Simulation summary

Q: What does DFT-PBEsol give for a neutral missing Co atom in shandite Co3Sn2Se2 (R-3m, No. 166) (simulation box of 28 atoms) (remark: doubtful)?
A: The net spin magnetisation per cell is 0.000 μB.